AgCu (P4/mmm), -2% uniaxial strain along [100] by LAK => calculated band gap 0.00 eV
CsTaBr6 (R-3) by PET-MAD-S 1.6 (machine-learned potential) => ΔE_f -1.48 eV/atom
AlBiS (Cmc2₁), (001) biaxial strain, ε_∥ = -3%, ε_⊥ = 0 by DFT (PBEsol) => near-Fermi-level density of states (DOS, window half-width ≈ 0.2 eV) 0.125 states/eV per atom, mean in-plane stress σ_∥ (positive = tensile) -3.521 GPa
MnFeCo3Ni3 (P4mm), +2.4% biaxial strain in the (001) plane by SCAN => magnetic moment 1.69 μB/atom
Y4SnBiS2 (P2/m) by WC (remark: doubtful: it includes the strain energy of another functional's geometry) => ΔE_f -1.44 eV/atom
silica (Ama2) by DFT (PBEsol) => average electron effective mass 0.56 m0 [measured: SiO2 (amorphous): electron mass = 0.5 m_e (film, tunnelling effective mass, thermally grown thin oxide, Fowler-Nordheim tunnelling)]
MgSn2O3 (P4mm) by rev-vdW-DF2 => ΔE_f -1.77 eV/atom
Sc₄SnTe₃ (Pm-3m) by GAM => K_0 54 GPa
NiAu (R-3m) by AM05 => ΔE_f 0.17 eV/atom
InScZnO₄ (R3m), under biaxial strain of -1% in the (0001) plane by revTPSS => average electron effective mass 0.25 m0
lanthanum antimonide (F-43m) by PET-OMat-S (machine-learned potential) => energy relative to the Pm-3m phase 279.0 meV atom⁻¹
Sc₂TiAs₃ (I4/mmm) by DFT (LDA) (remark: doubtful: it includes the strain energy of another functional's geometry) => ΔE_f -1.24 eV/atom
Cs₃MoO₃H₃ (R3), +1% uniaxial deformation along [1-100] by hybrid DFT (HSE06) => unit cell dimension c 16.19 angstrom, density 4.354 g/cc, mean nearest-neighbour distance 2.164 angstrom, d_min(Cs–first shell) 2.914 angstrom, longest center-to-vertex distance in the Cs coordination polyhedron 3.248 angstrom, mean transverse normal strain -0.315 %
Cd₃SSeTe (Imm2) by BLYP => V/N 25.7 Å³ per atom
Pd₄Cd₃Al (I4/mmm) by MACE-MPA-0 (machine-learned potential) => C44 60.51 GPa, polycrystalline Poisson's ratio ν (Hill average) 0.364, polycrystalline longitudinal sound velocity 3.983 km s⁻¹, polycrystalline shear wave velocity 1.844 km s⁻¹, Debye characteristic temperature from elastic data 241.3 K
GdAu₃Pb₆ (Cmcm) by PBE+U => magnetic moment 0.77 μB/atom
Cr₃Ni (Pm-3n) by PET-OMat-S (machine-learned potential) => ΔE_f 0.08 eV/atom
MnCoTiSi₂ (I-4m2) by HSE12s => magnetic moment 0.97 μB/atom
C₈H₆N₂O₂Se₄ (P-1) by optB88-vdW => ΔE_f -0.11 eV/atom
Pt₂NiAgTi₈ (P2/m) by DFT (PBEsol) => V/N 15.3 Å³ per atom
Fe₂AlS₂ (I4/mmm) by DFT (r2SCAN) => V/N 16.1 Å³ per atom
Co2AgCuAl6 (P3m1), at 3 GPa by r2SCAN-L => V/N 14.3 Å³ per atom
AuCuO2 (R-3m) by hybrid DFT (HSE06) => V/N 14.1 Å³ per atom
NbIrCuAl (P4₂/mmc) by DFT (r2SCAN) => ΔE_f -0.40 eV/atom